Computed values

Calculations on MnCo2ZnF8 in Pm with GGA-PBE yield a mean distance from Co to its 6 nearest neighbours of 2.069 Å and a mean distance from Mn to its 6 nearest neighbours of 2.141 Å.